Computed values

CNb2S MAX phase, (11-20) facet, 8.2 Å thin film | r2SCAN meta-GGA | electronic DOS in a window of about ±0.2 eV centered on the Fermi energy: 0.479 states/eV per atom
MgPb [C2/m], (100) facet, 5.5 Å thin film | vdW-DF2 (remark: doubtful) | electronic DOS in a window of about ±0.2 eV centered on the Fermi energy: 0.489 states/eV per atom
CuLaOSb [P4/nmm], (100) facet, 8.2 Å thin film | revPBE | electronic DOS in a window of about ±0.2 eV centered on the Fermi energy: 0.367 states/eV per atom
ZrS [P4/nmm], (110) surface, 7.7 Å film | GGA-PBE | electronic DOS in a window of about ±0.2 eV centered on the Fermi energy: 0.561 states/eV per atom